Simulation summary

| crystal | space group | functional | remark | net magnetization [Bohr magnetons per atom] |
|---|---|---|---|---|
| AgZnAl intermetallic | P3m1, trigonal | r²SCAN | - | 0.00 |
| ErTaO4 | C2/c | r²SCAN | 4f moments left out | 0.00 |
| scandium gallium nitride (ScGa3N4) | Cm, monoclinic | r²SCAN | - | 0.00 |
| cobalt niobium sulfide (CoNb4S8) | P63/mmc, hexagonal | r2SCAN+rVV10 | - | 0.00 |
| CdGa4P4S | R3m, rhombohedral | r²SCAN | - | 0.00 |
| SbSc4Te4 | I4/m, tetragonal | r²SCAN | - | 0.00 |
| DyCuSn intermetallic | P63mc, hexagonal | r²SCAN | 4f moments left out | 0.00 |
| AlCuSSe | Cc, monoclinic | r²SCAN | - | 0.00 |
| TiBe | Pm-3m | r²SCAN | - | 0.00 |
| CLaNa2O7P | P21/m, monoclinic | r²SCAN | - | 0.00 |
| BCa3N3 | P4/mmm, tetragonal | r2SCAN+rVV10 | - | 0.00 |
| Mn2FeAl3 intermetallic | P4/mmm, tetragonal | r²SCAN | the magnetic order is undecided | 0.50 |
| barium zirconium niobium oxide (Ba3ZrNb2O9) | P-3m1, trigonal | r²SCAN | the magnetic order is undecided | 0.03 |
| Lu6Ni2Sn intermetallic | Immm, orthorhombic | GGA-PBEsol | - | 0.00 |
| Cd2Nb2O7 | Fd-3m | r²SCAN | - | 0.00 |
| MgTi4Co5 intermetallic | R-3m, rhombohedral | r²SCAN | - | 0.30 |